Computed values

- rhombohedral Cd1 Hf1 O3 in R3c, neutral oxygen vacancy, supercell size: 70 atoms, reference: pure elements: PBE (remark: doubtful: it includes the strain energy of another functional's geometry) formation energy 4.4 eV
- HfMoO5 in Pmc21: PBEsol bulk modulus 23 GPa
- tetragonal Ga1 O8 P2 Sc1 in P-4: PBEsol (remark: doubtful) hole mass (harmonic mean over directions) 5.693 m_e
- tetragonal As1 Si1 Ta1 in P4/nmm, (100) facet, film 5.2 angstroms in thickness: PET-OMAD-S (machine-learned potential) surface energy 2.1 J/m²
- tetragonal Ge3 Si2 Sn1 in I-4m2, (100) facet, hydrogen-terminated film, 8.1 Å thick: HSE06 calculated band gap 1.5 eV
- TaNbCN in P63mc, under -0.8% of biaxial strain in the (0001) plane: PBEsol (remark: doubtful: the average over energy may be far from the value at the Fermi level itself, and can even change the other way) density of states within about 0.4 eV of the Fermi level 0.299 states/eV per atom
- rhombohedral Al2 P1 Sb1 in R3m, (11-20) facet, film 6.2 angstroms in thickness: r2SCAN+D3(BJ) electron affinity 5.0 eV
- orthorhombic O3 Ti1 Zn1 in Pna2_1, (010) facet, film 5.1 angstroms in thickness: PBE ionization potential 6.5 eV
- orthorhombic Co1 P1 W1 in Pnma, (001) facet, film 6.7 angstroms in thickness: PBE work function 4.3 eV
- AlB2-type TaB2 in P6/mmm, neutral H interstitial, 24-atom cell: LDA density of states within about 0.4 eV of the Fermi level 0.296 states/eV per atom
- rhombohedral As1 In5 P4 in R3m, (11-20) facet, film 6.4 angstroms in thickness: r²SCAN surface energy 0.7 J/m²
- Sr2TiSnO6 in P4/mmm: rigid-ion Morse (force field) volume 13 Å³ per atom
- orthorhombic B4 Fe4 Ni1 Pd1 Pt2 in Amm2: PBE density 10.91 g/cm³, lattice constant a 4.531 Å, lattice constant b 7.311 Å, lattice constant c 7.554 Å
- Ge1 Te1, (11-20)-oriented film, approx. thickness 10 Å, Pb instead of the outermost Ge: PBEsol electron affinity 3.8 eV
- monoclinic C2 Li3 Na1 O6 in C2/m: HSE06@PBE calculated band gap 6.2 eV
- CaCo2P2 in I4/mmm, (100) surface, 3.9 Å film: revPBE largest spin moment on one atom 0.000 μB